## CuAu-ordered GaSb0.5As0.5 (P-4m2, #115)
DFT (PBEsol) results
volume: 25.7 Å³ per atom